compound, system, method, remark, result
reaction Ru(chd)(CO)3* + O* → Ru(CO)3* + cyclo[CH(O)CH2CH2CHCHCH]* on Ru(10-15), "chd: 1,3-cyclohexadiene", RPBE//rev-vdW-DF2, "the barrier may be far too high, as the path may not begin at the reactant's lowest pose; only an estimate, as no saddle converged", energy barrier measured from the isolated adsorbed reactants 3.26 eV
reaction Rh(cod)(Cp)* + O* → Rh(Cp)* + cyclo[CH(O)CH2CH2CHCHCH2CH2CH]* on Rh(100), "cod: 1,5-cyclooctadiene", rev-vdW-DF2, "this method missed its lab check; the path may rise further; the barrier may be too low, as DFT didn't follow the whole path; only an estimate, as no saddle converged", energy barrier measured from the isolated adsorbed reactants 2.25 eV
CH2CHCHCH2 + O → CH2CHCHCH + OH reaction with all species adsorbed on Ir(100), -, RPBE//rev-vdW-DF2, -, energy barrier measured from the isolated adsorbed reactants 1.12 eV
reaction CuCl* + Al* → AlCl* + Cu* on Al/Cu-terminated θ-CuAl2(101), -, r2SCAN+rVV10//rev-vdW-DF2, the same calculation in rev-vdW-DF2 missed its lab check, energy barrier measured from the isolated adsorbed reactants 0.62 eV
surface step RuH2(PF3)4* + H* → RuH(PF3)4* + H2* on the Al-terminated RuAl(100) surface carrying 13.6 preadsorbed H per nm², 1.61 nm² surface supercell, optB88-vdW//rev-vdW-DF2, the same calculation in rev-vdW-DF2 missed its lab check on clean surfaces' barriers; an adsorbed state may be short-lived; it may split as it lands, energy barrier measured from the isolated adsorbed reactants 0.32 eV
PtF6 + H → PtF5 + HF reaction with all species adsorbed on Pt(111), -, r2SCAN+rVV10//rev-vdW-DF2, "the same calculation in rev-vdW-DF2 missed its lab check; the path may rise further; only an estimate, as no saddle converged", energy barrier measured from the isolated adsorbed reactants 0.62 eV
the reaction TiF4* + H* → TiF3* + HF* on Si/Ti-terminated C54-TiSi2(131) (axes a < b < c), -, RPBE//rev-vdW-DF2, "the saddle is only one stage's, and another may be higher; DFT didn't follow the whole path", energy barrier measured from the isolated adsorbed reactants 0.98 eV
reaction H2* + I* → HI* + H* on Mo(321) precovered with 6.3 I per nm², 1.11 nm² surface supercell, r2SCAN+rVV10//rev-vdW-DF2, "the same calculation in rev-vdW-DF2 missed its lab check on clean surfaces' barriers; an adsorbed state may be short-lived; only an estimate, as no saddle converged", energy barrier measured from the isolated adsorbed reactants 1.52 eV; activation energy of the reverse reaction from the separately adsorbed products 0.88 eV